r2SCAN meta-GGA predicts that delafossite AgInO2 in R-3m has a maximum zone-centre vibrational frequency of the computational cell of 611.5 cm^-1.